DFT results

PbSbO2Cl (Cmcm) / r2SCAN / phonon free energy at 50 K: 41 meV atom⁻¹ / phonon free energy at 100 K: 36 meV atom⁻¹ / phonon free energy at 200 K: 17 meV atom⁻¹ / phonon free energy at 298 K: -12 meV atom⁻¹ / phonon free energy at 600 K: -141 meV atom⁻¹ / phonon free energy at 1000 K: -370 meV atom⁻¹